Simulation summary

* gas-phase ion-pair formation e⁻ + GeH2(NCMe) → GeH2⁻ + MeCN⁺ + e⁻, NCMe: acetonitrile: ωB97M-V//ωB97X-D3(BJ) (remark: not checked against measurements) thermodynamic threshold (T = 0 K) 11.49 eV
* dissociative ionization of gaseous Ir(SiH3)(CO)4 by electron impact to give Ir(SiH3)(CO)3 + CO⁺ + 2 e⁻: B2GP-PLYP-D3(BJ)//ωB97X-D3(BJ) (remark: not checked against measurements) thermodynamic threshold (T = 0 K) 15.32 eV
* the gas-phase dissociative electron attachment e⁻ + CF3CH2I → CH2ICF2⁻ (as loosely held pieces) + F, parent molecule: 1,1,1-trifluoro-2-iodoethane: PBE0-D3(BJ)//ωB97X-D3(BJ) (remark: not checked against measurements) thermodynamic threshold (T = 0 K) 1.70 eV
* the gas-phase dissociative electron attachment e⁻ + SnCl3(NH2) → SnCl3 + NH2⁻: ωB97M-V//ωB97X-D3(BJ) (remark: not checked against measurements) thermodynamic threshold (T = 0 K) 2.36 eV
* gas-phase dissociative electron attachment e⁻ + SiMe2(nPr) → SiMe(nPr)⁻ + CH3: B2GP-PLYP-D3(BJ)//ωB97X-D3(BJ) (remark: not checked against measurements) thermodynamic threshold (T = 0 K) 2.21 eV
* gas-phase dissociative ionization e⁻ + NbO(OMe) → NbO + OCH3⁺ (rearranged) + 2 e⁻: ωB97M-V//ωB97X-D3(BJ) (remark: not checked against measurements) thermodynamic threshold (T = 0 K) 11.34 eV
* the gas-phase dissociative ionization e⁻ + SnBr2I → SnBrI⁺ + Br + 2 e⁻: ωB97M-V//ωB97X-D3(BJ) (remark: not checked against measurements) thermodynamic threshold (T = 0 K) 10.51 eV
* gas-phase dissociative ionization e⁻ + SH(NEtMe) → SH⁺ + NEtMe + 2 e⁻: B2GP-PLYP-D3(BJ)//ωB97X-D3(BJ) (remark: not checked against measurements) thermodynamic threshold (T = 0 K) 12.72 eV
* reaction CF3CH2CH3(g) + e⁻ → CF3CH2⁺(g, rearranged) + CH3(g) + 2e⁻, parent molecule: 1,1,1-trifluoropropane: r2SCAN-D4//ωB97X-D3(BJ) thermodynamic threshold (T = 0 K) 12.64 eV
* ionizing electron–molecule collision e + Pd(CO) → CO + Pd⁺ + 2e in the gas phase: PBE0-D3(BJ)//ωB97X-D3(BJ) (remark: not checked against measurements) thermodynamic threshold (T = 0 K) 10.26 eV
* the gas-phase dissociative electron attachment e⁻ + SiHClBr → SiHBr⁻ + Cl: ωB97M-V//ωB97X-D3(BJ) (remark: not checked against measurements) thermodynamic threshold (T = 0 K) 2.04 eV
* dissociative electron ionisation of an isolated WOCl4(OH2) molecule giving neutral WCl4(OH2), O⁺ and 2 outgoing electrons: PBE0-D3(BJ)//ωB97X-D3(BJ) (remark: not checked against measurements) thermodynamic threshold (T = 0 K) 19.66 eV
* the gas-phase dissociative ionization e⁻ + nPrCHO → CH2CH2CHO⁺ (much stretched) + CH3 + 2 e⁻, parent molecule: butanal: PBE0-D3(BJ)//ωB97X-D3(BJ) (remark: DFT may falsely share the charge between the ion's pieces) thermodynamic threshold (T = 0 K) 11.92 eV
* the gas-phase ion-pair formation e⁻ + IrCl2Br2 → IrCl2Br⁺ + Br⁻ + e⁻: CCSD(T)//ωB97X-D3(BJ) (remark: not checked against measurements; a ground state's spin is unsure) thermodynamic threshold (T = 0 K) 7.90 eV
* ion-pair dissociation of gaseous AuCl into Au⁺ and Cl⁻ by electron impact: ωB97M-V//ωB97X-D3(BJ) (remark: not checked against measurements) thermodynamic threshold (T = 0 K) 8.28 eV
* gas-phase dissociative electron attachment e⁻ + 1-C4F8 → C2F5 + C2F3⁻, parent molecule: octafluoro-1-butene: r2SCAN-D4//ωB97X-D3(BJ) (remark: not checked against measurements) thermodynamic threshold (T = 0 K) 2.14 eV
* gas-phase electron-impact dissociative ionization CH3CHF2 + e⁻ → CHF2CH2⁺ (rearranged) + H + 2e⁻, parent molecule: 1,1-difluoroethane: CCSD(T)//ωB97X-D3(BJ) thermodynamic threshold (T = 0 K) 12.06 eV
* gas-phase reaction e + Pd(CO) → CO⁺ + Pd + 2e: CCSD(T)//ωB97X-D3(BJ) (remark: not checked against measurements) thermodynamic threshold (T = 0 K) 15.87 eV
* gas-phase negative ion formation via e⁻ + SbHCl2 → SbCl2⁻ + H: PBE0-D3(BJ)//ωB97X-D3(BJ) (remark: not checked against measurements; a ground state's spin is unsure) thermodynamic threshold (T = 0 K) 0.71 eV
* gas-phase ion-pair formation e⁻ + AuMe3(PMe3) → AuMe3⁻ + PMe3⁺ + e⁻: PBE0-D3(BJ)//ωB97X-D3(BJ) (remark: not checked against measurements) thermodynamic threshold (T = 0 K) 8.29 eV
* gas-phase dissociative electron attachment e⁻ + InMe2(Me-amd) → InMe(Me-amd)⁻ + CH3, Me-amd: N,N'-dimethylacetamidinato: PBE0-D3(BJ)//ωB97X-D3(BJ) (remark: not checked against measurements) thermodynamic threshold (T = 0 K) 1.55 eV
* dissociative ionization of gaseous GeH(NH2) by electron impact to give GeH + NH2⁺ + 2 e⁻: PBE0-D3(BJ)//ωB97X-D3(BJ) (remark: not checked against measurements) thermodynamic threshold (T = 0 K) 14.78 eV
* the gas-phase dissociative ionization e⁻ + Sr(allyl) → Sr + allyl⁺ + 2 e⁻: B2GP-PLYP-D3(BJ)//ωB97X-D3(BJ) (remark: not checked against measurements) thermodynamic threshold (T = 0 K) 9.53 eV
* dissociative electron ionisation of an isolated TaHCl2 molecule giving neutral TaHCl, Cl⁺ and 2 outgoing electrons: r2SCAN-D4//ωB97X-D3(BJ) (remark: not checked against measurements; a ground state's spin is unsure) thermodynamic threshold (T = 0 K) 18.36 eV
* gas-phase dissociative ionization e⁻ + MoMeCl2 → MoMeCl + Cl⁺ + 2 e⁻: ωB97M-V//ωB97X-D3(BJ) (remark: not checked against measurements) thermodynamic threshold (T = 0 K) 17.06 eV
* SbOF⁺ formation from gas-phase SbOF2 (e⁻ + SbOF2 → SbOF⁺ + F + 2e⁻): PBE0-D3(BJ)//ωB97X-D3(BJ) (remark: not checked against measurements) thermodynamic threshold (T = 0 K) 13.27 eV
* gas-phase dissociative ionization e⁻ + AlCl2(NHtBu) → AlCl(NHtBu)⁺ (rearranged) + Cl + 2 e⁻: B2GP-PLYP-D3(BJ)//ωB97X-D3(BJ) (remark: not checked against measurements) thermodynamic threshold (T = 0 K) 11.59 eV
* gas-phase negative ion formation via e⁻ + CF3CO → CF3C⁻ + O, parent molecule: trifluoroacetyl radical: ωB97M-V//ωB97X-D3(BJ) (remark: not checked against measurements) thermodynamic threshold (T = 0 K) 5.50 eV
* dissociative electron capture by SnCl2(OH) in the gas phase giving SnCl2 + OH⁻: ωB97M-V//ωB97X-D3(BJ) (remark: not checked against measurements) thermodynamic threshold (T = 0 K) 0.13 eV
* gas-phase negative ion formation via e⁻ + RuOCl3 → RuCl3⁻ + O: CCSD(T)//ωB97X-D3(BJ) (remark: not checked against measurements; a large triples correction) thermodynamic threshold (T = 0 K) 0.43 eV
* fragmentation of an isolated TiO(OH)2 molecule into TiO(OH)⁻ and OH upon electron attachment: PBE0-D3(BJ)//ωB97X-D3(BJ) (remark: not checked against measurements; a ground state's spin is unsure) thermodynamic threshold (T = 0 K) 3.97 eV
* the gas-phase ion-pair formation e⁻ + Si(vinyl)Cl2 → SiCl2⁻ + C2H3⁺ + e⁻: ωB97M-V//ωB97X-D3(BJ) (remark: not checked against measurements) thermodynamic threshold (T = 0 K) 9.61 eV